crystal  symmetry  theory  result
tetragonal TaW₂  I4/mmm  r²SCAN  product of resistivity and electron mean free path along the least favourable axis 12.3 ×10⁻¹⁶ Ω m²
rhombohedral AlTi₄S₈  R3̄m  r²SCAN  product of resistivity and electron mean free path along the least favourable axis 89.6 ×10⁻¹⁶ Ω m²
tetragonal Zr₃Rh₂Pd  P4/mmm  r²SCAN  product of resistivity and electron mean free path along the least favourable axis 12.8 ×10⁻¹⁶ Ω m²
monoclinic Fe₃Ir₈  C2/m  r²SCAN  product of resistivity and electron mean free path along the least favourable axis 17.9 ×10⁻¹⁶ Ω m²; spin polarization P of the electric current -2 %
rhombohedral La₃Ag₂Ga₇  R3̄m  r²SCAN  product of resistivity and electron mean free path along the least favourable axis 30.4 ×10⁻¹⁶ Ω m²
rhombohedral SrLa₄Y₃Te₈  R3̄m  r2SCAN+rVV10  product of resistivity and electron mean free path along the least favourable axis 19.8 ×10⁻¹⁶ Ω m²
Ag3ZnGa  C2/m  r²SCAN  product of resistivity and electron mean free path along the least favourable axis 16.9 ×10⁻¹⁶ Ω m²
tetragonal HfRh₂Ag  P4/mmm  r²SCAN  product of resistivity and electron mean free path along the least favourable axis 17.1 ×10⁻¹⁶ Ω m²
tetragonal TaCo₃  I4/mmm  r²SCAN  product of resistivity and electron mean free path along the least favourable axis 18.9 ×10⁻¹⁶ Ω m²; spin polarization P of the electric current 17 %
tetragonal Mg₅Zn₂In  I4/mcm  r²SCAN  product of resistivity and electron mean free path along the least favourable axis 13.7 ×10⁻¹⁶ Ω m²
monoclinic Sr₂GdIrO₆  P2₁/c  r²SCAN  product of resistivity and electron mean free path along the least favourable axis 50.7 ×10⁻¹⁶ Ω m²; spin polarization P of the electric current 100 %
orthorhombic Sr₃Ir₄Si₄  Immm  r²SCAN  product of resistivity and electron mean free path along the least favourable axis 50.3 ×10⁻¹⁶ Ω m²